SrMgZnN2 (space group I4mm) by HSE → computed minimum direct energy gap 1.095 eV
LiC2S2 (space group C2/m) by r²SCAN → computed minimum direct energy gap 1.599 eV
WMnNiAl (space group F-43m), +4.5% shear strain between [001] and [110] by r²SCAN (remark: without LO-TO splitting) → highest-frequency Γ mode without LO–TO splitting 361 1/cm
BaAu2Ga2 (space group I4/mmm) by PET-OMAD-S (machine-learned potential) → formation enthalpy -0.56 eV/atom
TiMo2SiC4 (space group P3m1) by LAK → formation enthalpy 0.07 eV/atom
germanium carbide (space group P42/mnm) by GFN1-xTB (tight binding) → total energy with respect to the R3m structure 83.24 meV per atom
half-Heusler TaFeSb (space group F-43m) by DFT-LDA → hole conductivity effective mass (directional harmonic mean) 0.936 m0
MgCd2SeTe2 (space group P3m1) by HSE → highest Γ-point phonon frequency of the simulation cell 253.3 1/cm
MgHg6Te7 (space group R3m) by r²SCAN (remark: without LO-TO splitting) → highest-frequency Γ mode without LO–TO splitting 255 1/cm
Ga2Al2As3Sb (space group C2), -1% equibiaxial strain in (001) by r2SCAN+rVV10 → V/N 23.8 Å³/atom
AgIn3P2Se2 (space group P-4m2) by r²SCAN → conduction-band effective mass 0.06 m0
Ga2B2As3Sb (space group R3m) by HSE → computed energy band gap 0.72 eV
GaAl3AsP2Sb (space group Amm2) by LAK (remark: doubtful: the cell isn't fully relaxed) → hole conductivity effective mass (directional harmonic mean) 0.280 m0, formation energy referenced to the Amm2 phases of GaAl3As3Sb and GaAl3P3Sb -2.112 meV per atom
CaMgAu2 (space group P4/mmm) by HSE03 → density of states within about 0.4 eV of the Fermi energy 0.349 states/eV per atom
Na2HPS4 (space group P1) by r²SCAN → K_0 13 GPa
Ti3MoRu2 (space group Cmmm) by HSE (remark: doubtful: it includes the strain energy of another functional's geometry) → formation enthalpy -0.66 eV/atom